First-principles data

Crystal & Space group & Method & Remark & Formation energy referenced to the Cm phases of ScInN$_2$ and ScAlN$_2$ [meV per atom] \\
\hline
Sc$_3$AlIn$_2$N$_6$ & Cm & HSE06 & doubtful: it includes the strain energy of another functional's geometry & 35.00 \\